Calculated properties

crystal  space group  case  method  remark  calculated band gap [eV]
Sr3RhC3P2N  Pm, #6  -  PBEsol+DMFT  -  0.3
(100) CoTi2Ge2 surface  P4/mbm, #127  film thickness 6.1 Å  DFT (LDA)  -  0.0
(100) SrBe2PAs surface  I4mm, #107  film thickness 5.6 Å  HSE03  doubtful: the gap is so narrow that the bands may be crossed or inverted  0.1
InGa2Al3P6  R3  -  vdW-DF2  -  1.7